Compound  Symmetry  Case  Method  Computed direct band gap [eV]
AsClSe  P21/m  nanosheet, 1 ML  evGW0@r2SCAN  2.883
LaO6ScY2 (010)  Cm  slab thickness = 7.4 Å  BEEF-vdW  2.574